First-principles data

formula & space group & functional & result \\
\hline
Sc$_3$Ru$_3$AsP$_2$ & P$\bar{6}$2m & DFT-r2SCAN & states at the Fermi level per eV per atom of its element (Sc 3d) 0.37; states at the Fermi level per eV per atom of its element (Ru 4d) 0.43; states at the Fermi level per eV per atom of its element (As 4s) 0.029; states at the Fermi level per eV per atom of its element (As 4p) 0.19; states at the Fermi level per eV per atom of its element (P 3p) 0.049 \\
YPt$_4$B & P6/mmm & DFT-r2SCAN & formation energy -0.84 eV per atom \\
Ba2Sr2In3 & R-3m & DFT-r2SCAN & states at the Fermi level 0.49 per eV per atom \\
C$_8$H$_6$Br$_2$I$_3$S$_6$ & Cmcm & r2SCAN+rVV10 & formation energy 0.10 eV per atom \\
AgGa$_2$Te$_3$I & Cm & r2SCAN+rVV10 & hole mass (along b) 0.22 m_e; hole mass (along c) 1.3 m_e; hole mass (normal to the bc plane) 22 m_e \\
BaAg2ZrS4 & I222 & r2SCAN+rVV10 & bulk modulus 42 GPa \\
Ta$_4$FeRu$_3$ & I4/mmm & DFT-r2SCAN & mean interband ε2 from 800 to 2500 nm 37 \\
ZrTi2Te4 & C2/m & r2SCAN+rVV10 & plasma frequency 1.87 eV; rms Fermi velocity 2.78 ×10⁵ m/s; resistivity times mean free path 41.1 ×10⁻¹⁶ Ω m²; lowest plasma frequency 1.37 eV; highest plasma frequency 2.39 eV; resistivity times mean free path along best axis 24.6 ×10⁻¹⁶ Ω m² \\